{"formula": "Ge₄S₇Se", "sg": "R3m", "case": "neutral missing sulfur atom (site 2 of 3), 24-site supercell", "xc": "PBEsol", "mean outward shift of the defect site's first shell of neighbours [Å]": 0.085, "largest shift of a host atom [Å]": 0.392}
{"formula": "Co₉S₈", "sg": "I4/mmm", "case": "zinc on the cobalt site (7-fold site), 1-in-18 replacement", "xc": "PBE", "lattice constant a [Å]": 6.966, "lattice constant c [Å]": 9.846, "mean distance from the doped site to its 7 nearest neighbours [Å]": 2.430, "change in volume per atom [%]": 1.804}
{"formula": "B1 NbC", "xc": "PBE", "remark": "doubtful", "density of states within about 0.4 eV of the Fermi level [states/eV per atom]": 0.369}
{"formula": "ThNi₂", "sg": "Fd-3m", "case": "platinum on the nickel site, 1-in-16 replacement", "xc": "vdW-DF-cx", "remark": "doubtful: it includes the strain energy of another functional's geometry", "substitution energy [eV]": -1.1}
{"formula": "RhIrO4", "sg": "Pmn21", "case": "N substituting for O (next to 3 Rh), 12.5% N", "xc": "PBEsol", "density of states within about 0.4 eV of the Fermi level [states/eV per atom]": 0.436}
{"formula": "Mg₃ZnO₄ (11-20)", "sg": "P3m1", "case": "6.4 Å slab", "xc": "LDA", "ionization potential [eV]": 5.7}
{"formula": "SnHfO3", "sg": "R-3", "case": "sheet, 1 layer", "xc": "r²SCAN+rVV10", "remark": "doubtful", "electron effective mass [m_e]": 3.56}
{"formula": "Ti₂CN", "sg": "R-3m", "xc": "LDA", "lattice constant a [Å]": 2.980, "lattice constant c [Å]": 14.63, "density [g/cm³]": 5.388, "mean distance to the nearest neighbour [Å]": 2.108, "shortest distance between two atoms [Å]": 2.106}
{"formula": "CaF2-type NiSi₂ (110)", "case": "5.8 Å slab", "xc": "PBE", "surface energy [J/m2]": 1.3}
{"formula": "Mg₅S₄Se (11-20)", "sg": "R3m", "case": "6.0 Å slab", "xc": "PBEsol", "electron affinity [eV]": 3.1}
{"formula": "SnSiGe₂O₈", "sg": "Imm2", "xc": "PBEsol", "bulk modulus [GPa]": 229}
{"formula": "Sb₂Se₃", "case": "two-dimensional crystal", "xc": "PBE", "ionization potential [eV]": 5.2}